Crystal & Space group & Case & Method & Remark & Result \\
\hline
SrIrO3/t-KNbO3 (P4mm)/SrIrO3 (001) junction with IrO2-terminated electrodes at zero bias (short circuit) & - & film: 17 cation layers, termination: KO, electrodes: SrIrO3 (cubic perovskite) strained to the film, model: abrupt single-domain & r²SCAN+rVV10 & not checked against measurements & out-of-plane polarization in the film's middle as a share of the bulk's 55 % \\
amorphous oxide of In and Ga in the atomic ratio 1:5 & - & O atom (bonded to 3 Ga at 1.84 to 2.00 Å), defect-free, melt-quenched sample 1 & HSE06 on r²SCAN geometries & such values missed their lab check; a learned potential made the glass & quadrupole coupling C_Q of ¹⁷O 4.39 MHz \\
the reaction Ti(N(CH3)2)2(NH2)(Cp)* + H* → Ti(N(CH3)2)(NH2)(Cp)* + HN(CH3)2* on N/Ti-terminated TiN(100) & - & - & harmonic transition-state theory on optB88-vdW//rev-vdW-DF2 & the same calculation in rev-vdW-DF2 missed its lab check on barriers & log10 of the forward rate constant in s⁻¹ (200 °C, per site at unit coverages) 0.7; log10 of the forward rate constant in s⁻¹ (300 °C, per site at unit coverages) 2.9; log10 of the forward rate constant in s⁻¹ (400 °C, per site at unit coverages) 4.5; log10 of the backward rate constant in s⁻¹ (300 °C, per site at unit coverages) -6.0 \\
clean GaN(000-1)-2×2 with Ga adatoms & - & neutral O atom on N's site, 1.05 nm² cell & RPBE//r²SCAN+rVV10 & r2SCAN+rVV10 missed its lab check; the polar slab has an unscreened field; the reference has a trapped carrier, so it depends on that one's depth & segregation energy from the fifth atomic layer to the top atomic layer (a threefold site) (negative if favourable) -1.11 eV \\
amorphous In-Ga-Zn oxide (In:Ga:Zn = 2:1:1) & - & Ga atom (bonded to 5 O at 1.80 to 2.14 Å), defect-free, quenched sample 2 & r²SCAN with semicore states & such values missed their lab check; a learned potential made the glass & quadrupole coupling C_Q of ⁷¹Ga 17.2 MHz \\
MoSi2 & I4/mmm & free-standing (001) nanofilm (thickness 3.13 nm), 24 atomic layers, Si termination top and bottom, bulk-truncated d12(Si–Mo) = 1.29 Å & r²SCAN & - & relaxed interlayer spacing (layers 1 and 2 from the top) 1.222 Å; relaxed interlayer spacing (layers 2 and 3 from the top) 1.274 Å; relaxed interlayer spacing (layers 3 and 4 from the top) 1.298 Å \\
organosilica glass (SiCOH) with Si:CH3 = 3:2 (model composition Si27C18O45H54) & - & reaction Si-O + HCl → Si-Cl + H-O of one molecule with one Si-O bond, attack at the Si of one SiO4 unit, 1.62 Å bond taken as typical, leaving O shared by 2 Si with a bridging angle of 145° & rev-vdW-DF2 on r²SCAN+rVV10 geometries & not checked against measurements; the glass is a bond-switching model & energy of the molecule beside the bond before it reacts (relative to the free gas and the empty glass) -0.35 eV \\
SiGe & F-43m & recoiling Ge atom, bonded to 4 Si, 144-atom cell at 0 K, kicked along [-0.08 -1 -0.75], 33° from pointing at a bonded neighbour, on a line that passes 0.6 Å from the Ge atom 3.9 Å ahead & r²SCAN molecular dynamics & - & greatest kinetic energy of any other atom (after a recoil of 6.91 eV) 1.7 eV; greatest kinetic energy of any other atom (after a recoil of 8.29 eV) 2.1 eV; greatest kinetic energy of any other atom (after a recoil of 9.95 eV) 2.5 eV; greatest kinetic energy of any other atom (after a recoil of 11.9 eV) 3.0 eV; greatest kinetic energy of any other atom (after a recoil of 14.3 eV) 3.5 eV; greatest kinetic energy of any other atom (after a recoil of 15.7 eV) 3.8 eV \\
amorphous oxide of In and Zn in the atomic ratio 1:3 & - & Zn atom (bonded to 4 O at 1.93 to 2.06 Å), defect-free, melt-quenched sample 3 & r²SCAN & such values missed their lab check; a learned potential made the glass & quadrupole coupling C_Q of ⁶⁷Zn -13.7 MHz; field-gradient asymmetry η 0.56 \\
S–K pair (neutral atoms, isolated) & - & lowest state found, E(AB) − E(A) − E(B) & scalar-relativistic LDA & not checked against measurements & interaction energy (0.45 Å apart) 962.6 eV; interaction energy (0.5 Å apart) 723.0 eV; interaction energy (0.6 Å apart) 439.8 eV; interaction energy (0.7 Å apart) 289.3 eV; interaction energy (0.8 Å apart) 194.8 eV; interaction energy (0.9 Å apart) 126.5 eV \\
interstitial H in amorphous In-Zn oxide (In:Zn = 5:1) & - & mean over samples, Fermi level at the conduction band minimum, against ½H2 & HSE & a learned potential made the glass; the activation energy is too high, to judge by measurements & lowest formation energy plus long-range migration barrier (charge +1) -0.35 eV \\
gaseous Ru(tBu-dad) & - & name: (1,4-di-tert-butyl-1,4-diazabutadiene)ruthenium & ωB97X-D3(BJ) & a ground state's spin is unsure & Hirshfeld charge on the Ru atom 0.22 e; Hirshfeld charge on the 1,4-di-tert-butyl-1,4-diazabutadiene ligand -0.21 e; Hirshfeld spin population on the Ru atom 1.43; Hirshfeld spin population on the 1,4-di-tert-butyl-1,4-diazabutadiene ligand 0.57 \\